Compound	Symmetry	Theory	Result
Ba2Ag3InAl4	#115	DFT-r2SCAN	nearest neighbours (Ag–Al) 2.69 Å; nearest neighbours (In–Al) 2.79 Å; nearest neighbours (Ba–Al) 3.52 Å
Nb4VIr5	#123	DFT-r2SCAN	nearest neighbours (V–Ir) 2.61 Å; nearest neighbours (Nb–Ir) 2.79 Å
TiPd12In3	#123	DFT-r2SCAN	nearest neighbours (Pd–Pd) 2.72 Å; nearest neighbours (Ti–Pd) 2.72 Å; nearest neighbours (Pd–In) 2.80 Å
MgTeO4	Pnc2	DFT-r2SCAN	nearest neighbours (Te–O) 1.85 Å; nearest neighbours (Mg–O) 2.06 Å
Zr3NiPd3As4	Pm	DFT-r2SCAN	nearest neighbours (Ni–As) 2.40 Å; nearest neighbours (Pd–As) 2.46 Å; nearest neighbours (Zr–As) 2.65 Å
InGaUBr6	#163	r2SCAN+U	nearest neighbours (U–Br) 2.80 Å; nearest neighbours (Ga–Br) 3.09 Å; nearest neighbours (In–Br) 3.30 Å
TbWB4	Pbam	DFT-r2SCAN	nearest neighbours (B–B) 1.76 Å; nearest neighbours (W–B) 2.37 Å; nearest neighbours (Tb–B) 2.68 Å
Sc4Ag3Al	#166	DFT-r2SCAN	nearest neighbours (Sc–Ag) 2.89 Å; nearest neighbours (Sc–Al) 2.96 Å
DyAl2Si2	P-3m1	DFT-r2SCAN	nearest neighbours (Al–Si) 2.49 Å; nearest neighbours (Dy–Si) 2.96 Å
Y6Si5	#72	DFT-r2SCAN	nearest neighbours (Y–Si) 2.74 Å
FrYS2	#166	r2SCAN+rVV10	nearest neighbours (Y–S) 2.77 Å; nearest neighbours (Fr–S) 3.53 Å
BaAgAl2Sn	I4mm	DFT-r2SCAN	nearest neighbours (Ag–Al) 2.64 Å; nearest neighbours (Al–Sn) 2.87 Å; nearest neighbours (Ba–Sn) 3.50 Å
FrP5	#26	r2SCAN+rVV10	nearest neighbours (P–P) 2.14 Å; nearest neighbours (Fr–P) 3.51 Å
TiPdPtGa	#216	DFT-r2SCAN	nearest neighbours (Pd–Ga) 2.69 Å; nearest neighbours (Ti–Pd) 2.69 Å; nearest neighbours (Ti–Pt) 2.69 Å
V2MnRh3	#65	DFT-r2SCAN	nearest neighbours (V–Rh) 2.62 Å; nearest neighbours (Mn–Rh) 2.64 Å
RhPd2	#71	DFT-r2SCAN	nearest neighbours (Pd–Pd) 2.72 Å; nearest neighbours (Rh–Rh) 2.74 Å